Co replacing Ru at the Σ9 (221) symmetric tilt boundary about [11̄0] in CsCl-type RuAl, substituting on the most open Ru site, one solute atom per 0.80 nm² by DFT (r2SCAN) (remark: not checked against measurements) → segregation energy relative to a substitutional site in bulk RuAl (negative = favorable segregation) 0.39 eV
Ti_Al substitutional defect at the coincidence-site interface of RuAl(110) and TiN(111) with N termination of TiN, one solute atom per 1.64 nm², matched at 13:21 surface cells, rotated by 11.3°, TiN strained by 1.7% and -1.2% by DFT-PBEsol (remark: not checked against measurements; an idealized interface, with no sites tried inside the TiN) → segregation energy at the most stable site, relative to a substitutional site in bulk RuAl (negative = favorable segregation) -0.85 eV